Calculated properties

LAK on r²SCAN geometries gives a Zn atom (neighbours O at 1.94, 1.95, 1.97 and 2.05 Å; nearest metal Ga at 3.07 Å; 2.74 Å from the defect) at interstitial H (charge 0; as H on metal; nearest metals Zn at 1.8 Å, Zn at 2.7 Å, Ga at 3.0 Å, Ga at 3.3 Å and Ga at 3.3 Å) in amorphous InGaZnO4 (remark: a learned potential made the glass; this form is never the stable one in HSE06) a s-channel spin population in the atom's projector augmented-wave sphere of -0.001 electrons, a p-orbital spin population in the atom's PAW sphere of -0.002 electrons and a l = 2 spin population in the atom's PAW augmentation sphere of 0.001 electrons.